Calculated properties

Mn_Si in orthorhombic TiSi₂ in Fddd (with a the shortest axis and c the longest) was studied in RPBE (remark: not checked against measurements), where its formation energy relative to that of Mn's most stable site (extreme Ti-rich limit, where a native defect costs no energy) equals 0.00 eV, its formation energy relative to that of Mn's most stable site (extreme Si-rich limit, where a native defect costs no energy) equals 4.45 eV and its formation energy relative to that of Mn's most stable site (chemical potentials midway between their two extremes) equals 1.92 eV.

Within DFT-PBEsol, Mn_Al in cubic NiAl in Pm3̄m (remark: not checked against measurements) is found to have a formation energy relative to that of Mn's most stable site (extreme Ni-rich limit, where a native defect costs no energy) of 0.00 eV, a formation energy relative to that of Mn's most stable site (extreme Al-rich limit, where a native defect costs no energy) of 0.87 eV and a formation energy relative to that of Mn's most stable site (chemical potentials midway between their two extremes) of 0.00 eV.

Within RPBE, Mn_Al in tetragonal CuAl₂ in I4/mcm (remark: not checked against measurements) is found to have a formation energy relative to that of Mn's most stable site (extreme Cu-rich limit, where a native defect costs no energy) of 0.00 eV, a formation energy relative to that of Mn's most stable site (extreme Al-rich limit, where a native defect costs no energy) of 0.80 eV and a formation energy relative to that of Mn's most stable site (chemical potentials midway between their two extremes) of 0.24 eV.

Mn_Mo in tetragonal MoSi₂ in I4/mmm was studied in RPBE (remark: not checked against measurements; it's magnetic in only some functionals), where its formation energy relative to that of Mn's most stable site (extreme Mo-rich limit, where a native defect costs no energy) equals 2.81 eV, its formation energy relative to that of Mn's most stable site (extreme Si-rich limit, where a native defect costs no energy) equals 0.00 eV and its formation energy relative to that of Mn's most stable site (chemical potentials midway between their two extremes) equals 0.00 eV.